First-principles data

formula, symmetry, case, method, remark, formation energy E_f [eV]
HfTiNbN3, Imm2, "neutral V_{Hf}, 30 atoms per supercell, pure elements as reference", DFT (PBEsol), doubtful, 2.71
RuC2, Pmmn, "neutral V_{C}, 24-atom simulation cell, Ru-rich chemical potentials", SevenNet-l3i5 (machine-learned potential), -, 2.90
MoReS4, -, "neutral V_{Re} in a sheet, 36 atoms per supercell, pure elements as reference", r2SCAN meta-GGA, doubtful: it includes the strain energy of another functional's geometry, 1.25
antifluorite Mg2Sn, Fm-3m, "neutral Mg interstitial, 24-atom cell, Sn-rich", DFT (PBE), doubtful, 0.96
low quartz (SiO2), -, "neutral O_{i}, 27-atom simulation cell, O-rich chemical potentials", r2SCAN meta-GGA, doubtful: it includes the strain energy of another functional's geometry, 2.43
ZrTiNO, R3m, "neutral Ti_{Zr}, 28 atoms per supercell, pure elements as reference", DFT (PBEsol), -, 0.03
Zn4GeSiO8, I-4, "neutral V_{O} (next to 1 Si), 28 atoms per supercell, pure elements as reference", PBE+D3, doubtful: it includes the strain energy of another functional's geometry, 4.83
4H-ZnS, P63mc, "neutral Zn vacancy (site 2 of 2), under +1.6% of biaxial strain in the (0001) plane, 32-atom cell, Zn-rich", PBE+D2, doubtful: it includes the strain energy of another functional's geometry, 4.11
W3MoSe8, Pmm2, "neutral W vacancy (site 3 of 3), 24-atom cell, from the pure elements", vdW-DF-C09, doubtful: it includes the strain energy of another functional's geometry, 4.66
Mg2TiGeO6, R3, "neutral V_{Mg} (site 2 of 2), 40 atoms per supercell, pure elements as reference", DFT (PBEsol), -, 8.97
Ta3NbC3Si, Immm, "neutral V_{Si}, 32 atoms per supercell, pure elements as reference", DFT (PBE), -, -3.12
CoNi3Al4, Im-3m, "neutral B interstitial, 32-atom cell, from the pure elements", SevenNet-0 (machine-learned potential), -, 2.04
Mo6PtAl, Pm-3, "neutral Pt_{Al}, 32 atoms per supercell, pure elements as reference", SevenNet-0 (machine-learned potential), -, 0.34
cubic CdSe, F-43m, "neutral V_{Cd}, 32-atom simulation cell, Se-rich chemical potentials", DFT (PBE), doubtful, 1.96
Ti2CuAl, P4/mmm, "neutral V_{Cu}, 32 atoms per supercell, pure elements as reference", r2SCAN meta-GGA, doubtful: it includes the strain energy of another functional's geometry, 1.72
Hf2ZrSi3N8, P1, "neutral N vacancy (site 8 of 8), 28-atom cell, from the pure elements", r2SCAN meta-GGA, doubtful: it includes the strain energy of another functional's geometry, 3.40
ordered Ge0.5Si4.5C, P1, "neutral V_{C} (site 1 of 2), 24 atoms per supercell, pure elements as reference", rev-vdW-DF2, doubtful: it includes the strain energy of another functional's geometry, 0.10
Li2PtSb, F-43m, "neutral Li_{Pt}, 32 atoms per supercell, pure elements as reference", optB88-vdW, doubtful: it includes the strain energy of another functional's geometry, 0.31
TaWCSi, P-1, "neutral V_{Ta} (16-fold site), biaxial ε∥ = +1.2%, (001) plane in the ordered lattice's basis, cell size 24 atoms, μi at pure-element values", PW91, doubtful: it includes the strain energy of another functional's geometry, 1.48
HfPtSi, Pnma, "neutral Pt_{Si}, 24 atoms per supercell, pure elements as reference", DFT (PBE), -, 1.25
Pt, Fm-3m, "neutral Pt interstitial, 27-atom cell, from the pure elements", DFT (PBE), -, 7.75
MgZnSi2N4, P2_1, "neutral V_{N} (site 1 of 4), 32 atoms per supercell, pure elements as reference", DFT (PBEsol), doubtful: it includes the strain energy of another functional's geometry, 5.79
TiAl3, Cmmm, "neutral V_{Ti}, 36-atom simulation cell, Ti-rich chemical potentials", DFT (PBEsol), -, 1.76
RhAl5, Amm2, "neutral Rh-on-Al antisite (site 3 of 5), 36-atom cell, Rh-rich", DFT (PBEsol), -, -2.50